Computed values

## Fe2Co3PtNi2 [Fmm2]
PET-OMat-S (machine-learned potential) results
ΔH_f: -0.03 eV atom⁻¹